Calculated properties

We ran r2SCAN on Mg on Ga's site with added H near the interface of amorphous Al2O3 on β-Ga2O3(-201) (2.2 Å into the β-Ga2O3 from interface 1) (remark: one site in one model; its depth differs with its charge; not checked against measurements) and found that its passivation reaction energy (negative if exothermic) exchanging atoms with H2 molecules (Fermi level at mid-gap of β-Ga2O3) is -1.25 eV.
We ran r2SCAN ΔSCF on r2SCAN+rVV10 geometries on an O atom (bonded to C and Si) of intact adsorbed SiPh(OMe)3 on hydroxylated (-111) face of monoclinic-phase HfO2 bearing 2.3 terminal and 2.3 bridging OH groups per square nanometer (coverage 0.76 per nm²) (remark: not checked against measurements) and found that its core-level O 1s binding-energy shift (relative to O bonded to C and Si in gaseous SiPh(OMe)3, 1.42 and 1.63 Å from its heavy neighbours) is -1.25 eV, its initial-state part of the O 1s shift (relative to O bonded to C and Si in gaseous SiPh(OMe)3, 1.42 and 1.63 Å from its heavy neighbours) is -0.20 eV and its final-state (screening) part of the O 1s shift (relative to O bonded to C and Si in gaseous SiPh(OMe)3, 1.42 and 1.63 Å from its heavy neighbours) is -1.05 eV.
When an Ir_B center in titanium diboride (space group P6/mmm, no. 191) (rich limits set by the pure elements or spontaneous vacancies, ignoring other compounds) is calculated with optB86b-vdW on r2SCAN geometries (remark: not checked against measurements; may not be converged with the cell's size), the Ir impurity formation energy in the Ti-rich limit, referenced to bulk Ir is 4.72 eV and the Ir impurity formation energy in the B-rich limit, referenced to bulk Ir is 6.36 eV.
We ran r2SCAN on a C_O center in hexagonal lanthanum oxide (net spin 1 μB at charge +1 and 2 μB at charge 0, in a metastable form at charge 0) (remark: one charge is never the lowest (negative U); such values missed their lab check) and found that its Franck–Condon energy E_FC in final charge state +1, from the ground-state geometry of initial charge state 0 is 1.08 eV, its dimensionless Huang–Rhys coupling constant S for the defect relaxing in charge state +1 from its charge 0 geometry is 45, its accepting-mode phonon energy ħΩ for charge state +1, along the +1/0 configuration coordinate is 19 meV and its accepting-mode phonon energy ħΩ for charge state 0, along the +1/0 configuration coordinate is 19 meV.
When the surface step Al(CH3)2Cl* + ZrCl4* → Al(CH3)2Cl2* + ZrCl3* at the Al-terminated (110) facet of D0_23-type ZrAl3 is calculated with rev-vdW-DF2 (remark: the saddle is only one stage's, and another may be higher; DFT didn't follow the whole path), the Zr-Cl bond length in the transition state (breaking bond) is 3.28 Å, the Al-Cl bond length in the transition state (forming bond) is 2.31 Å, the imaginary frequency of the transition state (magnitude, rigid slab) is 64 1/cm, the q_ads(TS), net Bader charge is -1.67 e and the ZPE difference between transition state and initial state is -0.01 eV.
We ran ωB97X-D3(BJ) on gaseous W(CH3O)2F4 and found that its μ is 2.52 D.
We ran r2SCAN on B bound to the N vacancy in molybdenum mononitride (space group Pnma, no. 62) (B next to 6 Mo) and found that its shortest boron-molybdenum distance is 2.16 Å and its B offset from the closest perfect-lattice N position (a vacancy) is 0.03 Å.
When an O atom (bonded to 2 Ga and 1 Zn at 1.86 to 1.92 Å) in amorphous gallium-zinc oxide (2:1 Ga:Zn) (defect-free, quenched sample 5) is calculated with LAK on r2SCAN geometries (remark: such values missed their lab check; a learned potential made the glass), the nuclear quadrupole coupling constant C_Q of ¹⁷O is 2.43 MHz.
When the gas-phase protolysis MoHCp(CO)3 + HI → MoCpI(CO)3 + H2 is calculated with PBE0-D3(BJ)//ωB97X-D3(BJ) (remark: the same calculation in ωB97M-V missed its lab check on transition metals' reaction enthalpies), the heat of reaction ΔH at 298 K is -60.6 kJ mol⁻¹.
We ran LAK on r2SCAN geometries on an O atom (bonded to 3 In and 1 Zn; 2.53 Å from the defect) at an O vacancy holding one H (charge +1; as H on metal; the missing O was bonded to 4 In; nearest metals In at 2.1 Å, In at 2.3 Å, In at 2.3 Å, In at 2.5 Å and In at 3.1 Å) in amorphous mixed oxide of indium, gallium and zinc in the atomic proportions 3:1:1 (remark: such values missed their lab check; a learned potential made the glass; the sign means little, as η is near 1) and found that its nuclear quadrupole coupling constant C_Q of ¹⁷O is 1.35 MHz.
We ran HSE06 on r2SCAN geometries on an In atom (bonded to 5 O; 2.12 Å from the defect) at an O vacancy holding one H (charge +1; as H on metal; the missing O was bonded to 2 In and 2 Zn; nearest metals Zn at 1.8 Å, Zn at 2.0 Å, In at 2.1 Å, In at 3.0 Å and In at 3.7 Å) in amorphous indium-zinc oxide (2:1 In:Zn) (remark: such values missed their lab check, which had only other elements; a learned potential made the glass; includes a lasting rearrangement of the glass) and found that its C_Q(¹¹⁵In) is -215 MHz.
When thermal ALD of W on W(110) from WOF4, then (CH3)2NNH2 (doses: 10 Pa for 2 s then 100 Pa for 10 s, with 5 s purges) is calculated with a mean-field microkinetic model on r2SCAN+rVV10//rev-vdW-DF2 (worse than guessing on published processes) (remark: this model missed its lab check; saturation is unsure, as dense layers rebuild the surface; no growth of W, with solid C favoured; that may be false, as this functional puts deposition too far uphill; the outcome rests on a by-product's vapour pressure, which is very unsure), the net W GPC at 200 °C is 0.00 atoms/nm².
We ran ωB97M-V/SMD//B3LYP-D4 with no outer waters on [Ta(H3SiO4)2(OH)4]− in water (octahedral, singlet, ligand bound by 2 O, protonated at O ×6; ligand, in any protonation state: silicate) and found that its IAO net charge q(Ta) is 1.99 e, its mean q_IAO per H3SiO4 ligand is -0.60 e, its IAO group charge averaged over the hydroxide ligands is -0.45 e and its highest IAO charge on any H atom is 0.428 e.
We ran rev-vdW-DF2//r2SCAN+rVV10 on the reaction Cl* + H* → HCl(g) (recombinative desorption) at neighbouring atoms of two dimers in one row (Ge-Cl and Si-H) on otherwise H-covered Ge(001)-2×1 (2.56 nm² cell) (remark: r2SCAN+rVV10 missed its lab check on barriers; no saddle was found) and found that its E_act is 2.29 eV.
We ran rev-vdW-DF2 on the band of the torsion of OH bonded to Si (2 modes per cell) at the reacting site before the step O-HfCl3* + glycol → O-HfCl2(OCH2CH2OH)* + HCl (earlier: HfCl4 binds at O-H and loses Cl as HCl) on OH-terminated α-cristobalite SiO2(101) with 4.9 single Si-OH groups per nm² (1.6 nm² cell) (remark: not checked against measurements; less sure, as it couples to atoms that were held) and found that its per-cell infrared absorption intensity for light polarized normal to the surface is 17 km/mol.
When initially clean Si(111)-(2×2) adatom–rest-atom surface after adsorption of 11.7 F atoms per nm² (1.53 nm² cell) is calculated with RPBE//r2SCAN+rVV10 (remark: a rebuilt layer, which a real surface needn't reach; r2SCAN+rVV10 missed its lab check on level shifts), the change in vacuum level on surface modification, aligned to the potential in the slab interior is 1.55 eV.
We ran r2SCAN+rVV10//rev-vdW-DF2 on the reaction MoCl4* + SiI3* → MoCl3* + SiClI3* on Si-terminated hexagonal MoSi2(10-11) (remark: this method puts whole depositions too far uphill; the surface itself rearranges; an adsorbate has partly split) and found that its Δ_rE for separately adsorbed species is 0.53 eV.
When the gas-phase RhCl(CO)2···BBr3 adduct formed prior to ligand exchange to RhBr(CO)2 and BBr2Cl (singlet) is calculated with PBE0-D3(BJ)//ωB97X-D3(BJ) (remark: not checked against measurements), the enthalpy minus the summed enthalpies of the isolated reactants, all at 298 K is -73.0 kJ mol⁻¹.
We ran PW6B95-D3(BJ)//ωB97X-D3(BJ) on the homogeneous gas-phase protolytic reaction between GeCl3OH and H2O producing GeCl2(OH)2 and HCl and found that its heat of reaction ΔH at 298 K is 25.4 kJ mol⁻¹.
We ran r2SCAN+rVV10 on α-In2Se3-like monolayer Al2Se3 (in a form that is polar, but stacked as AbBaC, on the polar form's lattice) (remark: not checked against measurements) and found that its ΔE relative to the polar phase is 0.20 meV per 5-atom cell.
When an O atom (bonded to 1 In, 1 Ga and 1 Zn; 2.92 Å from the defect) at interstitial H (charge +1; as a hydroxyl; nearest metals In at 2.6 Å, In at 2.7 Å, In at 2.7 Å, Ga at 2.8 Å and In at 3.0 Å) in amorphous mixed oxide of indium, gallium and zinc in the atomic proportions 3:2:1 is calculated with r2SCAN (remark: not checked against measurements; a learned potential made the glass; without the cell's charged background, about 0.2 eV higher per unit of positive charge; with the core hole its sign may differ), the initial-state O 1s core-level binding energy shift relative to the O average in the defect-free film is -0.41 eV and the initial-state contribution to the O 1s binding energy shift, referenced to the same atom with no defect present is 0.14 eV.
When a C_O center in monoclinic zirconia (space group P21/c, no. 14) (threefold O site, charge -2, no free-carrier scattering, 1e20 defects/cm³) is calculated with PBEsol (partly with r2SCAN force constants) + T-matrix and Boltzmann transport (remark: the same calculation in r2SCAN missed its lab check on dopants that give free carriers; the host's anharmonic force constants fit less well than usual), the mean inverse phonon lifetime at 1.5 THz from the defect mass difference alone is 0.0012 ns⁻¹, the mean inverse phonon lifetime at 2 THz from the defect mass difference alone is 0.0040 ns⁻¹, the mean inverse phonon lifetime at 3 THz from the defect mass difference alone is 0.029 ns⁻¹, the mean inverse phonon lifetime at 4 THz from the defect mass difference alone is 0.45 ns⁻¹, the mean inverse phonon lifetime at 6 THz from the defect mass difference alone is 2.2 ns⁻¹ and the mean inverse phonon lifetime at 8 THz from the defect mass difference alone is 12 ns⁻¹.
When the reaction O-H* + ZrCp(NMe2)3 → O-Zr(C5H5)(NMe2)2* + HNMe2 (first ligand exchange) on OH/H-terminated Ge(100)-(2×1), one of each per dimer, with all OH groups on the same side of the dimer row (1.28 nm² cell) is calculated with r2SCAN+rVV10 (remark: this method missed its lab check on barriers; no saddle was found; the barrier from the intact adsorbed state is unknown), the E_a from the start of the path is 0.00 eV and the energetic span δE, max(E_j − E_i) with state j after state i, desorption included is 0.82 eV.
We ran r2SCAN+rVV10 on layered hexagonal (held flat) ZnO with La on 4.17% of the cation sites and compensating vacancies on 2.08% of the cation sites (stress-free, one quasi-random Zn45La2O48 cell) (remark: not checked against measurements) and found that its lattice parameter a is 3.433 Å and its c lattice parameter is 4.473 Å.